Formula & Space group & Functional & Result \\
\hline
Sc2InN & R-3m & r²SCAN & absorptive part ε$_2$ of the interband dielectric function averaged from 800 to 2500 nm 16 \\
MnGe6Se8 & R-3 & HSE & theoretical minimum direct energy gap 0.10 eV \\
Ba4Al3TiO4(PO4)4F4 & P-1 & r²SCAN & Ti atomic magnetic moment μ(Ti) -0.07 μ_B \\
monoclinic C$_8$H$_4$F$_3$N & P2$_1$/c & r²SCAN+rVV10 shifted to the HSE06 gap & long-wavelength refractive index 1.72; ε$_∞$ 2.95; 589 nm refractive index 1.76; Δn(λ → ∞) 0.333; optical anisotropy Δn (589 nm) 0.376; Abbe number V$_d$ 21 \\